DFT results

Within r2SCAN, Sr$_{2}$IrSi (301) [#62] is found to have a surface formation energy of 0.63 J/m2.